* orthorhombic Ca2BiSb2 in Immm, orthorhombic: DFT-HSE06 volume 30.4 Å³/atom
* rhombohedral Li2CaMgCl6 in R3, rhombohedral: optB88-vdW hole mass (harmonic mean over directions) 1.271 m_e
* BaYTe2 in R-3m: DFT-PBEsol elastic constant C13 39.49 GPa, elastic constant C33 72.25 GPa, elastic constant C44 42.83 GPa, Drude plasma energy (mean over directions) 3.877 eV, Drude plasma energy (in the basal plane) 4.028 eV, Drude plasma energy (along c) 3.556 eV
* monoclinic Ca3MgPAsI2 in Pm, monoclinic: optB86b-vdW volume 28.8 Å³/atom
* tetragonal ordered Cs0.5Rb0.5NaS in P4mm, tetragonal: DFT-r2SCAN lattice constant a 4.757 Å, lattice constant c 7.724 Å, density 3.120 g/cm³, mean distance to the nearest neighbour 3.048 Å
* trigonal CrGa2Se4 in P-3m1, trigonal: LDA+U density of states within about 0.2 eV of the Fermi level 0.343 states/eV per atom, spin polarisation near the Fermi level 70.73 %, largest spin moment on one atom 3.729 μB
* La2OTeS in Ima2: SCAN+rVV10 hole mass (harmonic mean over directions) 0.544 m_e, energy of mixing from La2OS2 and La2OTe2 in the Ibam structure 61.44 meV/atom
* tetragonal ordered CaS0.75Se0.25 in P4/mmm, tetragonal, under 1.5 GPa pressure: DFT-r2SCAN lattice constant a 4.040 Å, lattice constant c 11.42 Å, density 2.989 g/cm³, mean distance to the nearest neighbour 2.824 Å, shortest distance from Se to its first shell of neighbours 2.857 Å, longest distance from Se to its first shell of neighbours 2.913 Å